First-principles data

With PBEsol, we obtain for the band of the rock of CH3 bonded to Si (the highest in wavenumber of 3 such; 2 modes per cell) at the reacting site after the step O-H* + SiMe3(OEt) → O-SiMe2(OEt)* + CH4 on low-cristobalite SiO₂(101) (single-silanol coverage: 4.9 nm⁻²) (1.6 nm² per periodic cell) (remark: not checked against measurements; the product may have lower forms; rough, from few k-points) an infrared intensity per cell, sum of the two in-plane polarizations of 240 km/mol.